Simulation summary

- half-Heusler LiCaP (F-43m): DD-r2SCANH calculated band gap 3.02 eV
- Y₂Sc₂Se₃S (Pm, No. 6): DFT-PBEsol formation energy -1.87 eV per atom